First-principles data

Within LAK on r2SCAN geometries, a Ga atom (bonded to 5 O; to 4 O without the defect; 2.70 Å from the defect) at interstitial H (charge +1; as a hydroxyl; nearest metals Zn at 2.2 Å, Zn at 2.4 Å, In at 2.5 Å, Ga at 2.7 Å and Ga at 2.8 Å) in amorphous InGaZnO4 (remark: such values missed their lab check; a learned potential made the glass) is found to have a NQCC C_Q for Ga-71 of -9.8 MHz.